We ran HSE06 + transition-state theory with r2SCAN prefactors on an O vacancy in amorphous In-Ga-Zn oxide (In:Ga:Zn = 1:4:1) (174-atom sample no. 8) (remark: a learned potential made the glass; not checked against measurements) and found that its log₁₀ Dq (cm² s⁻¹), q = +2, at 100 °C is -18.5, its log₁₀ Dq (cm² s⁻¹), q = +2, at 200 °C is -14.9, its log₁₀ Dq (cm² s⁻¹), q = +2, at 300 °C is -12.5 and its log₁₀ Dq (cm² s⁻¹), q = +2, at 400 °C is -10.8.
We ran DD-PBE0 + transition-state theory with r2SCAN prefactors on V_O defect in amorphous Ga-Zn oxide, Ga/Zn = 5/1 (average of all samples) (remark: a learned potential made the glass; not checked against measurements) and found that its log₁₀ Dq (cm² s⁻¹), q = +2, at 100 °C is -23.6, its log₁₀ Dq (cm² s⁻¹), q = +2, at 200 °C is -18.9, its log₁₀ Dq (cm² s⁻¹), q = +2, at 300 °C is -15.8 and its log₁₀ Dq (cm² s⁻¹), q = +2, at 400 °C is -13.7.
We ran DD-PBE0 + transition-state theory with r2SCAN prefactors on interstitial H in amorphous In-Ga oxide (In:Ga = 1:2) (180-atom sample no. 6) (remark: a learned potential made the glass; the activation energy is too high, to judge by measurements) and found that its log₁₀(D / cm² s⁻¹) at 100 °C for EF = E_CBM, including trapping at q = -1 is -18.8, its log₁₀(D / cm² s⁻¹) at 200 °C for EF = E_CBM, including trapping at q = -1 is -15.0, its log₁₀(D / cm² s⁻¹) at 300 °C for EF = E_CBM, including trapping at q = -1 is -12.6 and its log₁₀(D / cm² s⁻¹) at 400 °C for EF = E_CBM, including trapping at q = -1 is -10.9.
We ran HSE06 + transition-state theory with r2SCAN prefactors on interstitial hydrogen in amorphous gallium zinc oxide (Ga:Zn = 2:1) (number of atoms: 168, sample index: 2) (remark: a learned potential made the glass; the activation energy is too high, to judge by measurements) and found that its log₁₀ Dq (cm² s⁻¹), q = +1, at 100 °C is -16.8, its log₁₀ Dq (cm² s⁻¹), q = +1, at 200 °C is -13.6, its log₁₀ Dq (cm² s⁻¹), q = +1, at 300 °C is -11.5 and its log₁₀ Dq (cm² s⁻¹), q = +1, at 400 °C is -10.1.